First-principles data

1. MgGeP2 [I-42d], Zr substituting for Mg, 1 in 10: evGW@r2SCAN theoretical widest gap near the Fermi level 1.276 eV, theoretical gap between filled and empty levels 0.241 eV [experiment: undoped MgGeP2 (sphalerite, F-43m): band gap 2.0 eV]
2. zinc blende mercuric selenide [F-43m], Sn at the Se position, x_Sn = 6.25%: LC-ωPBE (remark: doubtful: a hybrid seldom loses a moment, so this one has probably kept a false state from its start) theoretical widest gap near the Fermi level 0.758 eV, theoretical gap between filled and empty levels 0.000 eV, net spin moment of the cell 0.000 μB, largest spin moment on one atom 0.000 μB [experiment: undoped HgSe (F-43m): band gap 0.0 eV (zero-gap material)]
3. α-quartz silicon dioxide [P3_221], Na at the Si position, 1 of 9 replaced: LDA theoretical widest gap near the Fermi level 2.662 eV, theoretical gap between filled and empty levels 0.796 eV [experiment: undoped SiO2 (quartz, P3121): band gap 9.0 eV (approximate)]
4. BaSrGeSe4 [P21/m], In substituting for Ge, 1 in 4: HSE06 theoretical widest gap near the Fermi level 2.038 eV, theoretical gap between filled and empty levels 0.000 eV